Simulation summary

At the r²SCAN level, CrBaSeO6 (C2) shows a shear modulus of elasticity of 42.2 GPa, a modulus of elasticity of 112 GPa, a lateral contraction ratio ν of 0.33, a density of 4.89 g/cm³, a modulus of hydrostatic compression of 104 GPa and a universal elastic anisotropy index of 2.4.